Simulation summary

hexagonal Zr6IrGa2 (P-62m)
functional: r2SCAN
ε″ (interband, 3 eV): 14
ε″ (interband, 5 eV): 10

Y2Ni3PdP4 (P-4m2)
functional: r2SCAN
bare intraband plasma frequency ħω_p: 3.87 eV
smallest principal value of unscreened ħω_p: 2.97 eV
lowest plasmon energy ħω_pl: 18.47 eV
absorptance averaged over the solar spectrum in the opaque limit: 45 %
visible transmittance T_vis at a film thickness of 10 nm: 26 %
spectral width of the hyperbolic regime: 0.00 eV

orthorhombic Y6BiS4 (Cmcm)
functional: r2SCAN
number of interstitial electrons per formula unit: 0.22

orthorhombic ordered Ba0.5Sr0.5Au5 (Pmmm)
functional: r2SCAN
E_f: -0.5 eV per atom

BaPbTeSe (P4/mmm)
functional: r2SCAN with spin–orbit coupling
valence-band spin splitting: 0.00 meV
linear spin-splitting coefficient for holes: 0.00 eV Å
spin-splitting energy ΔE (CB): 0.00 meV
CB spin-splitting coefficient α: 0.00 eV Å

NaCeBe2H8 (R-3)
functional: r2SCAN
electron effective mass m*: 49.00 m0

FrRhH4 (C2/c)
functional: r2SCAN
convex hull distance ΔE_hull: 47 meV/atom
D_calc: 5.24 g/cm³
formation energy with SOC: -0.207 eV per atom

orthorhombic MnAs3O9 (C2221)
functional: r2SCAN+U
net magnetization: 0.0 Bohr magnetons per atom

orthorhombic FeRhGe2 (Pmc21)
functional: r2SCAN
Bader volume averaged over Fe sites: 12.1 Å3
Bader volume averaged over Rh sites: 16.6 Å3
Bader volume averaged over Ge sites: 15.3 Å3

cubic dicalcium nitride (Fd-3m)
functional: r2SCAN
EFG tensor eigenvalue Vzz for Ca: 0.75 ×10²¹ V/m²
EFG asymmetry parameter η at the Ca site: 0.00
modulus of the calcium nuclear quadrupole coupling e²Qq/h: 0.738 MHz
position of the highest-frequency peak in the calcium NQR spectrum: 0.158 MHz
EFG tensor eigenvalue Vzz for N: -1.01 ×10²¹ V/m²
EFG asymmetry parameter η at the N site: 0.00

monoclinic Sr3Ag7Sb4 (C2/m), 121Sb Mössbauer spectroscopy
functional: r2SCAN
average isomer shift relative to InSb: 0.73 mm/s

Ba2Fe2O5 (P4/mmm)
functional: r2SCAN
antiferromagnetic transition temperature: 609 K
mean-field estimate of the ordering temperature: 1120 K
paramagnetic Curie temperature θp: -1160 K
energy width of the spin-wave spectrum: 125 meV
maximum magnon propagation speed: 45 km/s
slowest spin-wave velocity vsw: 11 km/s